crystal; system; method; remark; result
a-HfO2 with an OH site density of 6.7 sites/nm²; "reaction O-H* + Hf(NMe2)4 → O-Hf(NMe2)3* + HNMe2 (Hf(NMe2)4 = tetrakis(dimethylamido)hafnium) at a full inhibitor layer of p-toluidine (bound by toluidine + OH* → C7H8N* + H2O; 4.2 per nm²), 1.19 nm² cell"; r²SCAN+rVV10; "not checked against measurements; from a constrained structure, not a true saddle; one patch of a glass that a learned potential made"; "transition-state energy (relative to the separated reactants) 5.15 eV; activation barrier (from the adsorbed state) 5.82 eV; shift of the transition-state energy by the inhibitor (inhibited less uninhibited surface, each at its best site) 7.21 eV"
Cu(111) (clean surface); "reaction AlEt3 → C6H14Al* + H* (by C-H scission; AlEt3 = triethylaluminium) at a full inhibitor layer of aniline (bound by aniline → C6H6N* + ½ H2; 5.4 per nm²), less one molecule per cell,, 1.48 nm² cell"; r²SCAN+rVV10; not checked against measurements; "transition-state energy (relative to the separated reactants) 0.43 eV; activation barrier (from the adsorbed state) 1.15 eV; shift of the transition-state energy by the inhibitor (inhibited less uninhibited surface, each at its best site) 0.90 eV; reaction energy (from the separated reactants to the adsorbed products) 0.12 eV"
W(110) (clean surface); "reaction AlCl3 → AlCl2* + Cl* at a full inhibitor layer of butanethiol (bound by BuSH → C4H9S* + ½ H2; 6.1 per nm²), 1.48 nm² cell"; r²SCAN+rVV10; "not checked against measurements; the inhibitors move aside, over an unknown barrier; the top may be a constrained point on the way into the layer"; transition-state energy (relative to the separated reactants) 2.37 eV
amorphous SiO2 with 4.1 OH per nm²; "reaction O-H* + Ru(EtCp)2 → O-Ru(EtCp)* + EtCpH (Ru(EtCp)2 = bis(ethylcyclopentadienyl)ruthenium) at a full inhibitor layer of phenylphosphonic acid (bound by PhPO3H2 + OH* → PC6H6O3* + H2O; 3.4 per nm²), 1.45 nm² cell"; rev-vdW-DF2//r²SCAN+rVV10; "not checked against measurements; a structure isn't fully relaxed; from a constrained structure, not a true saddle; one patch of a glass that a learned potential made; the slab has a lower form"; "transition-state energy (relative to the separated reactants) 9.72 eV; activation barrier (from the adsorbed state) 10.34 eV"
Ru(0001) (clean surface); "reaction Ru(tmm)(CO)3 → C7H5O3Ru* + H* (by C-H scission; Ru(tmm)(CO)3 = tricarbonyl(trimethylenemethane)ruthenium) at a full inhibitor layer of 1,3-diisopropylimidazol-2-ylidene (bound by IiPr → C9H15N2* + ½ H2; 1.9 per nm²), less one molecule per cell,, 1.57 nm² cell"; rev-vdW-DF2//r²SCAN+rVV10; "not checked against measurements; other bonds change too"; "transition-state energy (relative to the separated reactants) -3.22 eV; activation barrier (from the adsorbed state) 0.13 eV; shift of the transition-state energy by the inhibitor (inhibited less uninhibited surface, each at its best site) -0.18 eV; reaction energy (from the separated reactants to the adsorbed products) -3.95 eV"
(110)-oriented Mo with a (2×1) superstructure of O in threefold hollows (one O per two surface Mo atoms); "reaction [C6H6N]* + HfCl4 → Cl* + [C6H6N]HfCl3* at a full inhibitor layer of aniline (bound by aniline → C6H6N* + ½ H2; 3.9 per nm²), 1.82 nm² cell"; rev-vdW-DF2//r²SCAN+rVV10; "not checked against measurements; the top may be a constrained point on the way into the layer"; transition-state energy (relative to the separated reactants) 0.97 eV
disordered RuO2 adlayer on Ru(0001) with surface OH coverage of 3.8 per nm² (model of native RuOx on Ru); reaction HfCp(OMe)3 → Hf(OMe)3* + C5H5* (HfCp(OMe)3 = (cyclopentadienyl)trimethoxohafnium), 1.57 nm² cell; optB88-vdW//r²SCAN+rVV10; "r2SCAN+rVV10 missed its lab check on barriers; a lower path may exist; its electronic state is in doubt; one patch of a glass that a learned potential made"; transition-state energy (relative to the separated reactants) -0.75 eV
bare NiSi(010), in the setting Pnma, whose b is the shortest axis; "reaction MoCl5 → MoCl4* + Cl* at a full inhibitor layer of butanethiol (bound by BuSH → C4H9S* + H*; 4.4 per nm²), 1.13 nm² cell"; r²SCAN+rVV10; "not checked against measurements; the slab has a lower form"; transition-state energy (relative to the separated reactants) -0.12 eV